Calculated properties

Within r2SCAN, a neutral vacancy on the Cu sublattice in Li$_{4}$Cu$_{2}$AsP in Pmn2$_{1}$, orthorhombic (Cu-rich chemical potentials) is found to have a formation energy of 1.0 eV. Within r2SCAN, the (331) surface of Pd6In2B in Fm-3m is found to have a γ$_{surf}$ of 1.5 J m⁻². Within r²SCAN+rVV10, monazite-type YPO$_{4}$ is found to have a net magnetization of 0.0 μ_B/atom. Within HSE06, Ga$_{2}$Se$_{5}$ in C2, monoclinic is found to have a calculated band-gap energy of 2.1 eV.